First-principles data

Task: estimate the vdW-DF-cx result for SnSiO4 [P21].
Answer: calculated max. energy gap near E_F 2.477 eV and calculated E_gap (HOMO-LUMO) 2.477 eV

Task: estimate the DFT-HSE06 result for a neutral H interstitial in K3TaNb2O9 [Amm2] (30-atom cell).
Answer: calculated max. energy gap near E_F 3.022 eV and calculated E_gap (HOMO-LUMO) 0.000 eV

Q: What does DFT-PBE give for Br incorporated on the Se sublattice in rhombohedral SrMgSe₂ [R-3m, No. 166] (25% bromine-substituted, -1.5% equibiaxial strain in (0001) ∥ cubic {111})?
A: The calculated max. energy gap near E_F is 1.506 eV and the calculated E_gap (HOMO-LUMO) is 0.000 eV.

Task: estimate the vdW-DF-cx result for As incorporated on the Se sublattice (site 1 of 3) in trigonal InGa₃Se₃S [P3m1, No. 156] (1 of 12 replaced) (remark: doubtful: the moment doesn't fit the electron count, so bands are partly filled on this k-mesh).
Answer: calculated max. energy gap near E_F 0.417 eV and calculated E_gap (HOMO-LUMO) 0.000 eV

Task: estimate the DFT-r2SCAN result for orthorhombic BaSnHf₂O₆ [Pmm2, No. 25].
Answer: calculated max. energy gap near E_F 3.619 eV and calculated E_gap (HOMO-LUMO) 3.619 eV

Q: What does DFT-HSE06 give for Pb incorporated on the Ga sublattice (site 1 of 5) in trigonal Ga₅InN₆ [P3m1, No. 156] (1 of 15 replaced)?
A: The calculated max. energy gap near E_F is 0.541 eV and the calculated E_gap (HOMO-LUMO) is 0.000 eV.

Task: estimate the AM05 result for orthorhombic YSc₂InN₄ [Pmmm, No. 47].
Answer: calculated max. energy gap near E_F 0.602 eV and calculated E_gap (HOMO-LUMO) 0.602 eV

Task: estimate the HSE06@PBE result for Sb incorporated on the As sublattice (next to 1 Al and 3 Ga) in trigonal GaAl₂As₃ [P3m1, No. 156] (1 of 12 replaced).
Answer: calculated max. energy gap near E_F 1.627 eV and calculated E_gap (HOMO-LUMO) 1.627 eV